DFT results

Crystal; Symmetry; Method; Result; experiment
KTe3; No. 63; optB86b-vdW; volume 36.4 Å³ per atom; -
MnHfN2; No. 13; r2SCAN meta-GGA; "density 9.46 g/cm³; cohesive energy 6.08 eV/atom"; -
Ba2CoWO6; Fm-3m; constrained RPA (on PBEsol's bands without spin); "repulsion U in the frontier d bands by constrained RPA 3.0 eV; Hund's coupling J in the frontier d bands by constrained RPA 0.50 eV; ratio U/W of the frontier d bands by constrained RPA 1.63; ratio of the cost of moving an electron between two ions to its orbitals' spread by hopping 2.08"; -
iron(II) oxide; No. 131; HSE06 hybrid DFT; formation energy -1.50 eV per atom; FeO (wüstite, Fm-3m): formation enthalpy -272 kJ/mol (298.15 K, actual composition about Fe0.95O)
barium polonide; No. 225; r2SCAN meta-GGA; "density 6.16 g/cm³; energy above competing phases -281 meV/atom; cohesive energy 3.99 eV/atom"; density 6.3 g/cm³ (halite type)
ScMnP; No. 189; r2SCAN meta-GGA; formation energy -1.10 eV per atom; -
Cs3Co2(ClO4)Cl6; No. 35; r²SCAN+U+rVV10; volume 24.6 Å³ per atom; -
LaCu4Zn; No. 187; r2SCAN meta-GGA; magnetic moment 0.00 μB per atom; -